mBJ run on α-Al2O3 (R-3c), Ti substituting for Al, 1 in 16 finished: calculated maximum gap around the Fermi energy = 4.497 eV, calculated E_LUMO − E_HOMO = 0.000 eV; vs experimental value: undoped Al2O3 (α, R-3c): band gap 8.7 eV (single crystal)